| Compound | Symmetry | Theory | Result |
|---|---|---|---|
| BaPd12Ge6 | R-3m | r²SCAN | imaginary part of the dielectric constant due to interband transitions at 0.5 eV 73; imaginary part of the dielectric constant due to interband transitions at 0.75 eV 42; imaginary part of the dielectric constant due to interband transitions at 1 eV 26; imaginary part of the dielectric constant due to interband transitions at 1.25 eV 21; imaginary part of the dielectric constant due to interband transitions at 1.5 eV 18; imaginary part of the dielectric constant due to interband transitions at 2 eV 19 |
| Nd2O2Se | P-3m1 | r²SCAN | modulus of rigidity 57.6 GPa; elastic modulus 147 GPa; Poisson coefficient 0.27; theoretical density 6.78 g/cc; modulus of hydrostatic compression 108 GPa; universal anisotropy 0.11 |
| Zr3VZn8 | R3m | r²SCAN | site-projected magnetic moment of V 2.55 μ_B |
| Cs4FeO4 | P2_1/c | r2SCAN+U | elastic tensor component C44 12.0 GPa; elastic tensor component C55 12.3 GPa; elastic tensor component C66 7.2 GPa; elastic tensor component C15 2.4 GPa; elastic tensor component C25 9.2 GPa; elastic tensor component C35 5.9 GPa |